PBEsol run on α-cristobalite SiO2(101) with 4.9 single silanols per nm², band of the Si-O stretch of O bonded to Al and Si (mixed with the Al-O stretch of O bonded to Al and Si; one mode per cell) at the reacting site after the step O-SiMe3* + Al2Me6 → O-Al2Me5* + SiMe4 (earlier: SiMe3(NMe2) binds at O-H and loses NMe2 as HNMe2), 1.6 nm² cell (remark: the product may have lower forms) finished: mean bond distance of the stretching bonds = 1.597 Å